Q: What does r²SCAN give for the (111) surface of antifluorite Mg2Sn (Fm-3m) (11.7 Å film)?
A: The electron affinity is 3.0 eV.

Q: What does r²SCAN give for In2AlP3 (P3m1)?
A: The length of lattice vector a is 4.069 Å and the lattice constant c is 9.990 Å.

Q: What does r²SCAN give for CuAl2-type Ta2Ni (101) (d_slab = 3.8 Å)?
A: The work function is 4.3 eV.

Q: What does PBE give for the (110) surface of zinc-blende AlP (F-43m) (11.7 Å film)?
A: The VBM depth below vacuum is 5.7 eV.

Q: What does LDA give for VMn (110) (Pm-3m) (d_slab = 8.0 Å) (remark: doubtful)?
A: The near-Fermi-level density of states (DOS, window half-width ≈ 0.2 eV) is 1.040 states/eV per atom.

Task: estimate the optB88-vdW result for the (010) surface of YSc3InN5 (Imm2) (6.9 Å film) (remark: doubtful: it includes the strain energy of another functional's geometry).
Answer: γ_surf 1.2 J/m2

Q: What does PBE give for Mg2SSe (11-20) (R-3m) (d_slab = 9.4 Å) (remark: doubtful: it includes the strain energy of another functional's geometry)?
A: The γ_surf is 0.8 J/m2.

Q: What does RPBE give for TiMo2IrO8 (P2/m)?
A: The near-Fermi-level density of states (DOS, window half-width ≈ 0.4 eV) is 0.612 states/eV per atom and the largest single-site spin moment (m_max) is 0.003 μB.

Q: What does revPBE give for a neutral Ag-site vacancy in KAgTe (P4/nmm) (24 atoms per supercell)?
A: The calculated max. energy gap near E_F is 1.099 eV and the calculated ε(lowest unoccupied) − ε(highest occupied) is 0.000 eV.

Task: estimate the PBEsol result for a 2D form of PbSnBr4.
Answer: VBM depth below vacuum 6.4 eV

Q: What does PBE give for GeZrO4 (P21/m)?
A: The calculated E_gap is 3.7 eV.

Task: estimate the PET-OMat-S+D3(BJ) (machine-learned potential) result for the (10-10) surface of delafossite CuInO2 (R-3m) (4.8 Å film).
Answer: γ_surf 1.6 J/m2

Q: What does PBEsol give for Si substituting for Al in AuAlAsBr (Cc) (1 in 8)?
A: The length of lattice vector a is 9.023 Å, the cell parameter along the b axis is 9.291 Å, the lattice constant c is 6.660 Å, the mean dopant–neighbour distance over the 5 closest atoms is 2.579 Å and the relative change in volume per atom is 0.095 %.

Q: What does r2SCAN+D3(BJ) give for a 2D form of PbSiAs2 (R3m) (1-layer) (remark: doubtful: it includes the strain energy of another functional's geometry)?
A: The formation energy from the elements is 0.1 eV/atom.

Q: What does vdW-DF-cx give for AlBN2 (P3m1)?
A: The calculated lowest direct bandgap is 4.949 eV.

Task: estimate the LDA result for the (100) surface of In6Al (C2/m) (5.8 Å film) (remark: doubtful: it includes the strain energy of another functional's geometry).
Answer: γ_surf 0.5 J/m2

Task: estimate the r²SCAN result for a neutral Lu-site vacancy in L21 LuAu2In (32 atoms per supercell).
Answer: average nearest-neighbor outward relaxation at the defect site -0.372 Å and maximum atomic displacement in the host lattice 0.372 Å

Q: What does PBEsol give for P substituting for Si in ε-FeSi (P213) (with 6.25% phosphorus)?
A: The calculated ε(lowest unoccupied) − ε(highest occupied) is 0.000 eV.

Task: estimate the r²SCAN result for a 2D form of BP.
Answer: VBM depth below vacuum 5.3 eV

Task: estimate the LDA result for PbGe (R-3m).
Answer: length of lattice vector a 3.387 Å, lattice constant c 30.98 Å, crystallographic density D_x 9.056 g cm⁻³, avg. NN distance r_NN 2.682 Å and minimum nearest-neighbour distance 2.512 Å

Q: What does SCAN give for a neutral Zr vacancy in ZrN (P63/mmc) (36-atom cell, N-rich) (remark: doubtful: it includes the strain energy of another functional's geometry)?
A: The defect formation energy is 0.4 eV.

Q: What does r2SCAN+rVV10 give for TiO2-II (001) (d_slab = 12.2 Å) (remark: doubtful: it includes the strain energy of another functional's geometry)?
A: The γ_surf is 1.6 J/m2.
Measurements on TiO2 (rutile, P42/mnm) find a mean surface energy of 2.2 J/m² (calorimetry).

Q: What does PBEsol give for L10 CoNi (110) (d_slab = 3.4 Å)?
A: The γ_surf is 2.7 J/m2.

Task: estimate the PBE0@PBE result for a 2D form of 2H-WSSe (3-layer) (remark: doubtful).
Answer: VBM depth below vacuum 6.3 eV